DFT results

We ran RPBE on HfZr (Cmmm) (at 1.5 GPa) and found that its volume is 23 Å³ per atom.

We ran PET-OMat-S (machine-learned potential) on SnSiO₄ (P6₃) and found that its volume is 20 Å³ per atom.